Crystal & Space group & Method & Energy above the convex hull [meV atom⁻¹] & Cohesive energy [eV atom⁻¹] & ρ [g/cm^3] & Formation energy with SOC [eV atom⁻¹] \\
\hline
Sr2BiVO6 & Cmc21 & r2SCAN & 0.0 & 5.44 & 5.33 & -2.640 \\